Calculated properties

At the r2SCAN+rVV10 shifted to the HSE06 gap level, C15H9NO4S (P-1) shows a principal index of refraction at λ = 589 nm with vibration direction 53° from c of 1.71, an index of refraction at 589 nm along a principal axis tilted 35° from a of 2.00 and a principal index of refraction at λ = 589 nm with vibration direction 40° from c of 2.13. According to r2SCAN shifted to the HSE06 gap, monoclinic Rb2GeCl2F4 (C2/m) has a principal index of refraction at λ = 589 nm with vibration direction 25° from c of 1.52, a n (E ∥ b, λ = 589 nm) of 1.53 and an index of refraction at 589 nm along a principal axis tilted 22° from a of 1.60. According to r2SCAN shifted to the HSE06 gap, orthorhombic strontium zinc oxysulfide (SrZnOS) (P212121) has a na(589 nm) of 2.08, a n (E ∥ b, λ = 589 nm) of 2.18 and a refractive index n in the crystallographic c direction at λ = 589 nm of 2.08. At the r2SCAN shifted to the HSE06 gap level, tetragonal SnTiZrO6 (P42nm) shows an index of refraction at 589 nm for light polarized perpendicular to the c-axis of 2.15 and a refractive index n in the crystallographic c direction at λ = 589 nm of 2.27. At the r2SCAN+U shifted to the HSE06 gap level, monoclinic VMn2Sr3O9 (P2/c) shows a principal index of refraction at λ = 589 nm with vibration direction 24° from c of 2.98, a n (E ∥ b, λ = 589 nm) of 3.21 and an index of refraction at 589 nm along a principal axis tilted 24° from a of 3.49. At the r2SCAN+rVV10 shifted to the HSE06 gap level, monoclinic SnLiCsS2 (C2/m) shows a na(589 nm) of 2.30, a n (E ∥ b, λ = 589 nm) of 2.43 and an index of refraction at 589 nm for light polarized perpendicular to the ab-plane of 2.79. At the r2SCAN+U+rVV10 shifted to the HSE06 gap level, monoclinic Fe2LaBr8 (Cm) shows a n (E ∥ b, λ = 589 nm) of 2.15, an index of refraction at 589 nm along a principal axis tilted 18° from a of 2.14 and a principal index of refraction at λ = 589 nm with vibration direction 12° from c of 2.32. At the r2SCAN+rVV10 shifted to the HSE06 gap level, rhombohedral LaTlNa2Cl6 (R3) shows an index of refraction at 589 nm for light polarized perpendicular to the c-axis of 1.76 and a refractive index n in the crystallographic c direction at λ = 589 nm of 1.74. According to r2SCAN+rVV10 shifted to the HSE06 gap, monoclinic BiSr4I5 (C2/m) has a principal index of refraction at λ = 589 nm with vibration direction 43° from c of 2.25, an index of refraction at 589 nm along a principal axis tilted 27° from a of 2.28 and a n (E ∥ b, λ = 589 nm) of 2.45. At the r2SCAN+rVV10 shifted to the HSE06 gap level, hexagonal GdHICl (P63mc) shows an index of refraction at 589 nm for light polarized perpendicular to the c-axis of 2.18 and a refractive index n in the crystallographic c direction at λ = 589 nm of 2.10. At the r2SCAN+rVV10 shifted to the HSE06 gap level, Hg3GeS2F6 (P-3m1) shows an index of refraction at 589 nm for light polarized perpendicular to the c-axis of 2.11 and a refractive index n in the crystallographic c direction at λ = 589 nm of 1.88. According to r2SCAN shifted to the HSE06 gap + spin-orbit coupling, orthorhombic Bi3KO4I2 (Amm2) has a na(589 nm) of 2.76, a n (E ∥ b, λ = 589 nm) of 2.78 and a refractive index n in the crystallographic c direction at λ = 589 nm of 2.44. At the r2SCAN+rVV10 shifted to the HSE06 gap level, C11H12O5S (P-1) shows an index of refraction at 589 nm along a principal axis tilted 57° from a of 1.58, an index of refraction at 589 nm along a principal axis tilted 35° from a of 1.78 and a principal index of refraction at λ = 589 nm with vibration direction 31° from c of 1.88. According to r2SCAN+rVV10 shifted to the HSE06 gap, orthorhombic NpZnKSe3 (Cmcm) has a na(589 nm) of 2.96, a n (E ∥ b, λ = 589 nm) of 2.37 and a refractive index n in the crystallographic c direction at λ = 589 nm of 2.62. According to r2SCAN shifted to the HSE06 gap, orthorhombic VK5O4F2 (Amm2) has a na(589 nm) of 1.62, a n (E ∥ b, λ = 589 nm) of 1.62 and a refractive index n in the crystallographic c direction at λ = 589 nm of 1.63. According to r2SCAN+rVV10 shifted to the HSE06 gap, monoclinic Ag3Ce2KS6 (C2/m) has an index of refraction at 589 nm along a principal axis tilted 37° from a of 2.41, a n (E ∥ b, λ = 589 nm) of 2.90 and a principal index of refraction at λ = 589 nm with vibration direction 42° from c of 3.36. According to r2SCAN+rVV10 shifted to the HSE06 gap, rhombohedral Np3ScCs4S8 (R-3m) has an index of refraction at 589 nm for light polarized perpendicular to the c-axis of 2.84 and a refractive index n in the crystallographic c direction at λ = 589 nm of 2.29. At the r2SCAN shifted to the HSE06 gap + spin-orbit coupling level, monoclinic ThCeBa2O6 (P21/c) shows an index of refraction at 589 nm for light polarized perpendicular to the ab-plane of 2.02, a n (E ∥ b, λ = 589 nm) of 2.02 and a na(589 nm) of 2.04. At the r2SCAN+U+rVV10 shifted to the HSE06 gap level, monoclinic RuCoRbCl6 (C2) shows a principal index of refraction at λ = 589 nm with vibration direction 11° from c of 1.84, an index of refraction at 589 nm along a principal axis tilted 11° from a of 1.94 and a n (E ∥ b, λ = 589 nm) of 1.98. According to r2SCAN+rVV10 shifted to the HSE06 gap, monoclinic YTb2Tl3S6 (C2/m) has a na(589 nm) of 2.74, a n (E ∥ b, λ = 589 nm) of 2.74 and an index of refraction at 589 nm for light polarized perpendicular to the ab-plane of 2.83. At the r2SCAN shifted to the HSE06 gap level, monoclinic FrRbO4 (C2/m) shows a n (E ∥ b, λ = 589 nm) of 1.72, a principal index of refraction at λ = 589 nm with vibration direction 50° from c of 1.89 and an index of refraction at 589 nm along a principal axis tilted 24° from a of 2.34. At the r2SCAN+U+rVV10 shifted to the HSE06 gap level, PbVBr4 (C2/m) shows an index of refraction at 589 nm along a principal axis tilted 23° from a of 2.10, a n (E ∥ b, λ = 589 nm) of 2.18 and a principal index of refraction at λ = 589 nm with vibration direction 11° from c of 2.27. According to r2SCAN+rVV10 shifted to the HSE06 gap, C12H14Cl2I4N2Pb (P21/c) has a n (E ∥ b, λ = 589 nm) of 1.99, an index of refraction at 589 nm along a principal axis tilted 36° from a of 2.13 and a principal index of refraction at λ = 589 nm with vibration direction 46° from c of 2.19. At the r2SCAN+rVV10 shifted to the HSE06 gap level, trigonal YCaRbCl6 (P-31c) shows an index of refraction at 589 nm for light polarized perpendicular to the c-axis of 1.64 and a refractive index n in the crystallographic c direction at λ = 589 nm of 1.63.